DFT results

When YSi2 in C2/m is calculated with r²SCAN, the frequency of the highest phonon mode is 446 cm^-1, the mean vibrational frequency is 239 cm^-1, the first-moment Debye temperature is 459 K, the largest gap in the phonon spectrum is 40 cm^-1, the ZPE is 44.5 meV per atom and the isochoric specific heat capacity (298 K) is 0.455 kJ/(kg K).

When Ba2RuO2Se2 in C2/m (calculated at 300 K) is calculated with r²SCAN, the percentage ratio of third-order to harmonic forces under classical thermal sampling is 21, the four-phonon share of heat-carrying phonon scattering in per cent is 7 and the coherences' conductivity κC as a percentage of total lattice thermal conductivity is 2.